First-principles data

Crystal  Space group  Theory  Remark  Electron effective mass m* [mₑ]
Ca2La2O2S3  C2/m  DFT (LDA)  doubtful  1.03
VInO3  R-3  DFT-HSE06  -  0.50